crystal; space group; system; method; remark; result
tetragonal Sc3Zn2Ga(110) slab; P4/mmm, #123; 4.7 Å thick layer; r²SCAN; -; WF 3.80 eV
trigonal Y3Rh2AgIn3; P31m, #157; neutral In vacancy, 27-atom supercell, elemental reference states; HSE06; doubtful: it includes the strain energy of another functional's geometry; E_form 1.13 eV
monoclinic LaGaTeS; Pm, #6; -; PBEsol; -; "transverse elastic wave velocity in the polycrystal 2.275 km/s; Debye temperature from elastic wave velocities 257.4 K"
tetragonal Hg4SSeTe2; I-42m, #121; neutral Te vacancy, 32-atom supercell, elemental reference states; PET-OMAD-S (machine-learned potential); -; E_form 2.18 eV
tetragonal CdZnO2; P-4m2, #115; substitutional Hg on the Zn site, substituted fraction x = 1/8; HSE06; -; "calculated max. energy gap near EF 1.214 eV; calculated energy separation between the highest filled and lowest empty states 1.214 eV"
VMnFeAl; F-43m; (110) surface, 4.0 Å film; vdW-DF2; doubtful; WF 4.30 eV
Ti2Co3NiSiGe3; P1; -; r²SCAN; -; "calculated density 7.136 g/cc; average nearest-neighbor distance 2.341 Å; a 5.179 Å; b lattice parameter 5.181 Å; c 5.635 Å; average distance between Si and its 5 nearest neighbours 2.231 Å"
NdAlH6; R-3m; (11-20) surface, 15.7 Å film; PBEsol; doubtful; "film thickness measured between the outermost atomic centers 14.86 Å; shortest nearest-neighbor distance 1.703 Å"
orthorhombic In3AlSb3As; Amm2, #38; -; r²SCAN; -; "a 4.488 Å; b lattice parameter 8.982 Å; c 12.71 Å; calculated density 5.263 g/cc; average nearest-neighbor distance 2.668 Å; average distance between Sb and its 4 nearest neighbours 2.776 Å"
rhombohedral SrPtO3(11-20) slab; R-3, #148; 11.1 Å thick layer; HSEsol+SOC; doubtful: it includes the strain energy of another functional's geometry; surface energy γ 1.25 J/m²
WMoS2Se2; -; substitutional As on the S site (next to 2 Mo and 1 W) in a sheet, substituted fraction x = 1/12; N12; doubtful; WF 4.87 eV
rhombohedral BaBiO3; R3, #146; substitutional Ge on the Bi site (site 2 of 2), substituted fraction x = 1/8; r2SCAN+rVV10; -; "total magnetic moment per cell 1 μB; maximum local spin moment 0.135 μB"
monoclinic In6Ga2TeSe5S2; Cm, #8; -; MACE-MPA-0+D3(BJ) (machine-learned potential); -; volume per atom 28.7 Å3/atom
La2RhNiB2N2; P-4m2; Al substituting for B, 25% Al; r²SCAN; -; "a 3.809 Å; c 7.887 Å; mean separation between the doped site and its nearest neighbour (NN) 1.846 Å; relative change in volume per atom 6.158 %"
tetragonal Ta3NbMo2(110) slab; P4/mmm, #123; 6.8 Å thick layer; r²SCAN; -; "average nearest-neighbor distance 2.752 Å; film thickness measured between the outermost atomic centers 4.651 Å; shortest nearest-neighbor distance 2.708 Å"
tetragonal Rb2TiCl4Br2; I4/mmm, #139; -; PET-OMat-S (machine-learned potential); -; "Hill shear modulus 4.76 GPa; isotropic Young's modulus in the Voigt–Reuss–Hill (VRH) scheme 12.30 GPa; elastic tensor component C11 17.70 GPa; elastic tensor component C12 5.33 GPa; elastic tensor component C13 7.36 GPa; elastic tensor component C33 13.50 GPa"
Ag2Cu3Al; -; (001) film, about 13 Å thick (on the ordered crystal's own axes), with Ni for the outermost Ag; PBEsol; -; electronic density of states near the Fermi level (within about 0.2 eV) 0.466 states/eV per atom
Sr2TiAlO6; Fm-3m; La substituting for Sr, 1 in 8; HSE06; -; electronic density of states near the Fermi level (within about 0.4 eV) 0.308 states/eV per atom
B20 PtAl(001) slab; P213, #198; 9.7 Å thick layer; optB86b-vdW; -; WF 4.69 eV
Nb15Ru; Pm-3m; neutral Nb vacancy (site 2 of 4), 32-atom cell, Nb-rich; r²SCAN; -; E_form 2.21 eV
monoclinic SnGe2SiSe8; P2, #3; substitutional In on the Ge site (site 2 of 2), substituted fraction x = 1/8; HSE06; -; "total magnetic moment per cell 1 μB; maximum local spin moment 0.086 μB"
H-phase Ti2AlC; -; substitutional vanadium on the Al site, substituted fraction x = 1/8; mTASK; -; "electronic density of states near the Fermi level (within about 0.4 eV) 0.414 states/eV per atom; spin polarisation near the Fermi level 0.49 %; total magnetic moment per cell 3.47 μB; maximum local spin moment 2.737 μB"
monoclinic Ta10W(001) slab; C2/m, #12; 18.5 Å thick layer; r²SCAN; -; surface energy γ 2.98 J/m²
Mg2Pd4Sn3; -; (001)-oriented film, ~9 Å slab cut parallel to {0001} of the hexagonal parent structure, with Si occupying the outermost Sn sites; PBEsol+DMFT; -; "highest long-lived on-site d-electron moment in the paramagnetic (PM) phase 0.000 μB; maximum instantaneous local moment of a d shell 0.651 μB; quasiparticle mass renormalisation 1.004"